At the r2SCAN+rVV10 level, calcite-type scandium borate shows a net magnetic moment of 0.0 μB per atom.